{"compound": "ordered Mg0.5Zn0.5SiP2", "space_group": "Cm", "method": "PET-OMAD-S+D3(BJ) (machine-learned potential)", "aggregate shear-wave velocity VS [km/s]": 3.559, "θD from the mean sound velocity [K]": 442.1}
{"compound": "TaMo4", "space_group": "I4/m", "system": "(001) plane strained biaxially by +2.4%", "method": "DFT-r2SCAN", "lowest optical phonon frequency at Γ (imaginary shown as negative) [cm-1]": 145.2}
{"compound": "MnGaGe", "space_group": "P4/nmm", "method": "DFT (LDA)", "near-Fermi-level density of states (DOS, window half-width ≈ 0.2 eV) [states/eV per atom]": 0.649, "electron spin polarization in an energy window around EF [%]": -16.33, "max. atomic spin moment ms [Bohr magnetons]": 2.162, "experiment": "ordered moment 1.66 μB (Cu2Sb type, for Mn, M(I) site)"}
{"compound": "ScTiN", "space_group": "P-6m2", "method": "HSE12s", "calculated band-gap energy [eV]": 0.00}
{"compound": "Ni4MnCu3", "space_group": "Fmm2", "method": "DFT-PBEsol", "ν_VRH": 0.315, "polycrystalline longitudinal elastic wave velocity vl [km/s]": 5.730, "aggregate shear-wave velocity VS [km/s]": 2.975, "θD from the mean sound velocity [K]": 446.3}
{"compound": "Cu2Ga2STe3", "space_group": "C2", "system": "+3.6% shear strain between [100] and [010]", "method": "r2SCAN+SOC", "calculated min. direct gap [eV]": 0.628}
{"compound": "InAl3N2As2", "space_group": "P3m1", "method": "PET-MAD-S 1.6 (machine-learned potential)", "VRH shear modulus G [GPa]": 45.37, "VRH Young's modulus [GPa]": 117.9, "C11 [GPa]": 151.7, "C12 [GPa]": 57.49, "C13 [GPa]": 68.71, "C33 [GPa]": 198.3}
{"compound": "ordered BaRhSi1.5Ge1.5", "space_group": "C2", "system": "ε = -2.25% along [001], all other strain components zero", "method": "DFT-r2SCAN", "near-Fermi-level density of states (DOS, window half-width ≈ 0.2 eV) [states/eV per atom]": 0.398, "energy difference ΔE with respect to the unstrained lattice [meV atom⁻¹]": 5.138, "uniaxial normal stress (compression negative) [GPa]": -3.648}